Computed values

BeZnO2 (I-42d), Au substituting for Be, 1 in 8 / GGA-PBE / net spin moment of the cell: 1 μB / largest spin moment on one atom: 0.233 μB
yttrium orthoniobate (P2/c, No. 13), neutral Nb-site vacancy (V_Nb), 24 atoms per supercell / GGA-PBEsol (remark: doubtful) / net spin moment of the cell: 5 μB / largest spin moment on one atom: 0.830 μB